Calculated properties

Task: estimate the r2SCAN meta-GGA result for TiRhPtZn (I4̄m2).
Answer: volume per atom 14.3 Å3/atom

Task: estimate the r2SCAN meta-GGA result for the (010) surface of UReB4 (Cmmm) (13.9 Å film).
Answer: surface energy per unit area 2.79 J m-2

Q: What does HSE06 hybrid DFT give for the (110) surface of Mo₃Cr₄ (I4/mmm) (10.5 Å thick film)?
A: The DOS within ~0.2 eV of E_F is 0.542 states/eV per atom.

Task: estimate the DFT (PBEsol) result for the (001) surface of Ti₂NiP (P2₁/m) (12.9 Å thick film).
Answer: workfunction 3.08 eV

Task: estimate the r²SCAN+SOC result for the (101) surface of WGe2 (I4/mmm) (9.2 Å film).
Answer: surface energy per unit area 1.50 J m-2

Task: estimate the r2SCAN meta-GGA result for the (10-11) surface of Ta2NbIn2Se6 (R32) (15.2 Å film).
Answer: workfunction 4.28 eV

Task: estimate the r²SCAN+D3(BJ) result for a two-dimensional (2D) nanosheet of Zn₂In₂S₅ (R3m) (1-layer slab).
Answer: ΔH_f -0.77 eV/atom

Task: estimate the DFT-LDA result for Cu-site Ni (Ni_Cu) in Sr₂Cu (I4/mcm) (substitution level 1/8).
Answer: substitutional energy 0.23 eV

Task: estimate the r2SCAN meta-GGA result for neutral interstitial B (Bᵢ) in TaWSi₄ (C2/m) (36-atom supercell).
Answer: DOS within ~0.4 eV of E_F 0.194 states/eV per atom

Q: What does PET-OMAD-S (machine-learned potential) give for a neutral Cu-on-Mg antisite in MgSc4Ir2Cu (R-3m) (32-atom cell, from the pure elements)?
A: The defect formation energy is -0.44 eV.

Q: What does r2SCAN meta-GGA give for the (101̄0) surface of Ca₃Pt₂In₃ (P6̄2m) (19.1 Å thick film)?
A: The workfunction is 2.89 eV.

Task: estimate the DFT (PBEsol) result for P substituting for Te (next to 5 La and 1 Te) in La3NTe3 (C2/m) (8.33% P).
Answer: M_tot per cell 1 Bohr magnetons and maximum local spin moment 0.316 Bohr magnetons

Q: What does DFT (PBEsol) give for Ge substituting for Sb in Ni6SiSb (P4/mmm) (1 in 4)?
A: The DOS within ~0.4 eV of E_F is 0.594 states/eV per atom.

Task: estimate the LAK result for the neutral W vacancy (V_W) (next to 4 Ta and 4 W) in TaW₂Mo (Pmmm) (32 atoms per supercell, pure elements as reference) (remark: doubtful: it includes the strain energy of another functional's geometry).
Answer: defect formation energy 3.76 eV

Task: estimate the HSE06 hybrid DFT result for a thin film exposing the (110) face of Zr₂MnRh (ca. 11 Å thick).
Answer: magnetization M 0.45 μB per atom

Q: What does DFT-LDA give for a two-dimensional (2D) nanosheet of SnMoSe₃Te (Pm) (1-layer slab)?
A: The energy of cleavage is 0.36 J m-2.

Task: estimate the DFT (PBEsol) result for the (001) surface of CaBi₂O₄ (C2/m) (6.1 Å thick film).
Answer: CBM depth below vacuum 3.28 eV

Task: estimate the WC result for the (001) surface of Li₂O (lithium oxide) (Pnma) (14.6 Å thick film) (remark: doubtful: it includes the strain energy of another functional's geometry).
Answer: surface energy per unit area 0.68 J m-2

Q: What does HISS+SOC give for the (100) surface of HfNb₂Si₂ (P4/mbm) (3.4 Å thick film)?
A: The theoretical E_g is 0.00 eV.

Task: estimate the r²SCAN+SOC result for Sr-site La (La_Sr) in BaSrAl₄ (F4̄3m) (substitution level 1/4).
Answer: substitutional energy -0.79 eV

Task: estimate the HSE06 hybrid DFT result for a neutral Xe interstitial in Ti2AlSn (P4/mmm) (32-atom cell, from the pure elements) (remark: doubtful: it includes the strain energy of another functional's geometry).
Answer: defect formation energy 9.45 eV

Q: What does r2SCAN meta-GGA give for a neutral Al-on-In antisite in In2GaAl2N5 (I-4m2) (50-atom cell, from the pure elements)?
A: The defect formation energy is -3.10 eV.

Q: What does AM05 give for N-site S (S_N) in Lu₂C₃N₆ (R32) (substitution level 1/24)?
A: The M_tot per cell is 1 Bohr magnetons and the maximum local spin moment is 0.236 Bohr magnetons.

Task: estimate the DFT (PBEsol) result for a neutral Pd vacancy in BaLaPd2As2 (P-3m1) (24-atom cell).
Answer: DOS within ~0.4 eV of E_F 0.371 states/eV per atom